When Ir (Fm-3m) (under equibiaxial tensile strain in the (111) plane, relaxed along the normal) is calculated with DFT-r2SCAN, the biaxial modulus (at small strain) is 843 GPa.
We ran DFT-r2SCAN on Al2O3 (R-3c) (corundum-type structure, in biaxial tension in (10-10), equal strains in the plane, free along its normal) and found that its biaxial modulus (at small strain) is 544 GPa.